Simulation summary

L12 CrNi3 (Pm-3m), Mo substituting for Cr, 1 in 8 | PET-OMat-S (machine-learned potential) | substitution energy: -0.07 eV
Ca2Pt6Si3 (P31m) | r²SCAN | lattice constant a: 7.314 Å | c: 4.168 Å